When a C atom (in C12H33N4Ti; bonded to 2 H, N and C; C-N 1.46 Å, C-C 1.53 Å; one of 3 alike) of reacted Ti(NEtMe)4 (turned into C12H33N4Ti (with H from the slab, on O)) on SiO2(101) (α-cristobalite, single SiOH: 4.9 nm⁻²) (coverage 0.61 per nm²) is calculated with r2SCAN ΔSCF on r2SCAN+rVV10 geometries (remark: not checked against measurements; other products may be lower), the core-level C 1s binding-energy shift (relative to C bonded to 2 H, N and C in gaseous Ti(NEtMe)4) is 0.02 eV, the initial-state part of the C 1s shift (relative to C bonded to 2 H, N and C in gaseous Ti(NEtMe)4) is 0.65 eV and the final-state (screening) part of the C 1s shift (relative to C bonded to 2 H, N and C in gaseous Ti(NEtMe)4) is -0.63 eV.

When a Zn atom (bonded to 4 O; 3.10 Å from the defect) at interstitial H (charge -1; as H on metal; nearest metals Ga at 1.6 Å, Zn at 3.1 Å, Zn at 3.2 Å, Ga at 3.2 Å and Zn at 3.3 Å) in reduced-density amorphous InGaZnO4 (ρ = 5.24 g cm⁻³) is calculated with LAK on r2SCAN geometries (remark: such values missed their lab check; a learned potential made the glass; usually not the lowest form at this charge; the sign means little, as η is near 1), the nuclear quadrupole coupling constant C_Q of ⁶⁷Zn is 19.0 MHz.

We ran HSE06 on r2SCAN+rVV10 geometries on tetragonal (P42/nmc) HfO2 with Si on 12.5% of the cation sites, with the dopants filling adjacent cation planes in turn, normal to the polar phase's b axis (stress-free, Hf28Si4O64 cell) (remark: the same calculation in r2SCAN+rVV10 missed its lab check; the monoclinic phase is strongly distorted) and found that its energy referenced to the monoclinic P2_1/c phase is 14.6 meV per formula unit.

We ran GGA-PBEsol on the Σ49 (9-14)[11-2] symmetric tilt grain boundary in bcc Ta (remark: not checked against measurements; may depend on the cell's size) and found that its interfacial work of separation is 4.38 J m⁻².

When a surface O atom (bonded to H, and to C of the adsorbate; donating an H bond to O; 2.0 Å above the adsorbate-free surface's top heavy atom) beside reacted butanal (turned into C4H9O2 (with OH from the slab, on Ti)) on TiN(111), with a full layer of O in the places of the next N, and H on one O in three (coverage 1.08 per nm²) is calculated with r2SCAN on r2SCAN+rVV10 geometries (remark: an idealized termination; other products may be lower), the atoms-in-molecules (AIM) charge on O in the ground state is -1.21 e.

We ran r2SCAN+rVV10 on the reaction GeH4(g) + H* → GeH3* + H2(g) (exchange with a surface group; the molecule's Ge atom gives one of its own H atoms to the leaving group, and takes the surface's) at a surface Si atom on hydrogen-terminated Si(001)-2×1 surface with one carbon atom just beneath the reaction site (2.36 nm² cell) (remark: not checked against measurements) and found that its activation energy from the adsorbed state is 2.09 eV, its relative energy of the transition state (zero = separated reactants) is 1.89 eV, its ΔE‡_rev (adsorbed products) is 2.17 eV and its ΔE‡_overall, largest rise from any state to a subsequent one, desorption step included is 2.09 eV.

When the gas-phase reaction Cd(NEtMe)2 → Cd(NEtMe) + NEtMe is calculated with ωB97M-V//PBE0-D3(BJ) (remark: not checked against measurements; unsure, as CCSD(T) disagrees), the bond dissociation enthalpy at 298 K is 232.0 kJ mol⁻¹, the reaction free energy at 298 K and 1 bar is 172 kJ mol⁻¹, the reaction free energy at 500 K and 1 bar is 130 kJ mol⁻¹ and the reaction free energy at 700 K and 1 bar is 87 kJ mol⁻¹.

We ran r²SCAN on Sn diffusion via vacancies in titanium disilicide [Fddd, orthorhombic] (on Si's site, paired with a vacancy of Si, axes a < b < c) (remark: this method missed its lab check) and found that its Ea for diffusion at constant cv is 0.44 eV.